amorphous HfO2 with 6.7 OH per nm², reaction O-[C4H12NSi]* + HfCp(OMe)3 → O-Hf(C5H5)(OMe)2* + [C4H12NSi]OMe (HfCp(OMe)3 = (cyclopentadienyl)trimethoxohafnium) at a full inhibitor layer of bis(dimethylamino)dimethylsilane (bound by SiMe2(NMe2)2 + H* → SiC4H12N* + C2H7N; 1.7 per nm²), 1.19 nm² cell, gas at 10 Pa by transition-state theory on optB88-vdW//r2SCAN+rVV10 (remark: not checked against measurements; a higher saddle may lie on the way; no saddle was found; one patch of a glass that a learned potential made; the products lie above the transition state; with estimated vibrations) -> log10 of the reaction probability per collision (250 °C) -8.7
amorphous SiO2 with 4.1 OH per nm², SiH2I2 adsorbed on a full inhibitor layer of (dimethylamino)trimethylsilane (bound by SiMe3(NMe2) + H* → SiC3H9* + C2H7N; 2.8 per nm²), 1.45 nm² cell by r2SCAN+rVV10 (remark: not checked against measurements; one patch of a glass that a learned potential made; the slab has a lower form) -> molecular adsorption energy (negative if bound) -0.42 eV
clean TiN(100), reaction [C4H9S]* + Ru(cymene)(chd) → [C4H9S]Ru(cymene)* + chd (Ru(cymene)(chd) = (1,3-cyclohexadiene)(p-cymene)ruthenium) at a full inhibitor layer of butanethiol (bound by BuSH → C4H9S* + ½ H2; 5.6 per nm²), 1.78 nm² periodic slab, gas held at 10 Pa by transition-state theory on r2SCAN+rVV10 (remark: not checked against measurements; from a constrained structure, not a true saddle; its electronic state is in doubt; the reference layer relaxed to a lower form; with estimated vibrations) -> Arrhenius activation energy of the reaction from the adsorbed state (250 °C) 6.47 eV, log10 of the prefactor of the reaction from the adsorbed state in s⁻¹ (250 °C) 12.6, log10 of the rate constant of the reaction from the adsorbed state in s⁻¹ (250 °C) -49.7, log10 of the reaction probability per collision (250 °C) -64.5
clean W(110) surface, reaction [C4H9S]* + Mo(NMe2)4 → NMe2* + [C4H9S]Mo(NMe2)3 (Mo(NMe2)4 = tetrakis(dimethylamido)molybdenum) at a full inhibitor layer of butanethiol (bound by BuSH → C4H9S* + ½ H2; 6.1 per nm²), 1.48 nm² periodic slab, gas held at 10 Pa by transition-state theory on r2SCAN+rVV10 (remark: not checked against measurements; a structure isn't fully relaxed; an inhibitor lifts off the surface, over an unknown barrier; from a constrained structure, not a true saddle; its electronic state is in doubt; the final products' energy is unknown; with estimated vibrations) -> log10 of the net rate per site in s⁻¹, ignoring competing reactions (150 °C) -95.7, log10 of the net rate per site in s⁻¹, ignoring competing reactions (250 °C) -78.6, log10 of the net rate per site in s⁻¹, ignoring competing reactions (350 °C) -66.9
clean Cu(111) surface, reaction HfCl4 → HfCl3* + Cl* at a full inhibitor layer of diethyl disulfide (bound by Et2S2 → 2 C2H5S*; 2.7 per nm²), 1.48 nm² periodic slab, gas held at 10 Pa by transition-state theory on rev-vdW-DF2//r2SCAN+rVV10 (remark: not checked against measurements; an unconfirmed saddle; the inhibitors move aside, over an unknown barrier; the product can fall back, so it assumes a further step that takes 1 s; with estimated vibrations) -> log10 of the net rate per site in s⁻¹, ignoring competing reactions (150 °C) -11.4, log10 of the net rate per site in s⁻¹, ignoring competing reactions (250 °C) -11.6, log10 of the net rate per site in s⁻¹, ignoring competing reactions (350 °C) -11.6
clean Ru(0001) surface, reaction RuO4 → RuO3* + O* at a full inhibitor layer of butanoic acid (bound by nPrCOOH → C4H7O2* + ½ H2; 6.3 per nm²), 1.57 nm² of surface per supercell by r2SCAN+rVV10 (remark: not checked against measurements; the inhibitors move aside, over an unknown barrier) -> reaction energy (from the separated reactants to the adsorbed products) -3.33 eV